DFT results

formula & space group & case & method & remark & result \\
\hline
ScPS$_4$ & P$\bar{1}$, no. 2 & 2D sheet, 2 monolayers & DFT-LDA & - & hole effective mass (harmonic mean over directions) 1.722 m0 \\
HgZn4Te5 & I-4m2 & - & GGA-PBEsol & - & hole effective mass (harmonic mean over directions) 0.138 m0; shear modulus (VRH average) 21.49 GPa; isotropic Young's modulus in the Voigt–Reuss–Hill (VRH) scheme 56.17 GPa; elastic constant C$_{11}$ 82.22 GPa; elastic constant C$_{12}$ 23.88 GPa \\
Ga$_2$Cs$_2$As$_2$O & C2/m, no. 12 & - & GGA-PBEsol & doubtful & hole effective mass (harmonic mean over directions) 0.448 m0 \\
NaLiMn2Cl6 & R3 & - & WC & doubtful & hole effective mass (harmonic mean over directions) 3.607 m0 \\
ordered NaIn$_{0.5}$Ga$_{0.5}$S$_2$ & I$\bar{4}$, no. 82 & - & GGA-PBEsol & - & hole effective mass (harmonic mean over directions) 0.636 m0; shear modulus (VRH average) 10.32 GPa; isotropic Young's modulus in the Voigt–Reuss–Hill (VRH) scheme 27.96 GPa; elastic constant C$_{11}$ 68.10 GPa; elastic constant C$_{12}$ 28.96 GPa; elastic constant C$_{13}$ 30.41 GPa \\
ordered InSe$_{0.75}$S$_{0.25}$ & - & 2D sheet & r2SCAN meta-GGA & doubtful & hole effective mass (harmonic mean over directions) 3.924 m0 \\
K$_4$AgAuBr$_{10}$ (potassium silver gold bromide) & P4mm, no. 99 & - & MS1 & - & hole effective mass (harmonic mean over directions) 0.421 m0; ΔH$_{mix}$ relative to K$_2$AgBr$_5$ (I4mm) and K$_2$AuBr$_5$ (I4mm) -0.813 meV/atom \\
Bi$_2$Te$_3$ (bismuth telluride) & R3m, no. 160 & 2D sheet, 1L & rVV10 & - & hole effective mass (harmonic mean over directions) 0.555 m0 \\
Cs$_2$AuCuSe$_2$ (cesium gold copper selenide) & C2/m, no. 12 & - & r2SCAN meta-GGA & doubtful & hole effective mass (harmonic mean over directions) 0.462 m0 \\
In2SeS & - & sheet & vdW-DF-C09 & doubtful & hole effective mass (harmonic mean over directions) 4.359 m0 \\
MgTa$_2$O$_6$ (magnesium tantalum oxide) & C2/m, no. 12 & - & GGA-PBEsol & doubtful & hole effective mass (harmonic mean over directions) 2.939 m0 \\
CaPb2Br6 & C2/m & sheet, 2 layers & rVV10 & doubtful & hole effective mass (harmonic mean over directions) 2.994 m0 \\
AgSbS2 & P2/c & - & SCAN & - & hole effective mass (harmonic mean over directions) 0.484 m0 \\
AlScRb$_2$F$_4$Cl$_4$ & I4/mmm, no. 139 & - & r2SCAN meta-GGA & - & hole effective mass (harmonic mean over directions) 1.679 m0; shear modulus (VRH average) 29.82 GPa; isotropic Young's modulus in the Voigt–Reuss–Hill (VRH) scheme 74.97 GPa; ΔH$_{mix}$ relative to RbScF$_2$Cl$_2$ (P4/mmm) and RbAlF$_2$Cl$_2$ (P4/mmm) -14.36 meV/atom; Poisson's ratio ν$_H$ in the Hill approximation 0.257; polycrystalline P-wave velocity 5.492 km/s \\
ordered Sr$_{0.5}$Ca$_{0.5}$O$_2$ & C2/m, no. 12 & - & r²SCAN+D4 & doubtful: it relaxed to a cell whose proportions differ from the given one's by over 8% & hole effective mass (harmonic mean over directions) 2.554 m0 \\
Ga$_2$ZnSiAs$_4$ & I$\bar{4}$2m, no. 121 & - & TASK & - & hole effective mass (harmonic mean over directions) 0.231 m0 \\